[r²SCAN molecular dynamics] bare W(100) slab, one impact of a neutral 25 eV He atom, 0 K slab, normal-incidence trajectory whose line lies 0.55 Å from one W at the top and 1.49 Å from another W 1.5 Å under the top (remark: one trajectory, not a mean): kinetic energy of the reflected He = 23.83 eV, share of its energy that the reflected He keeps = 95.3 %, exit angle of the reflected He (from the normal) = 68 degrees, scattering angle of the reflected He (from its incident direction) = 112 degrees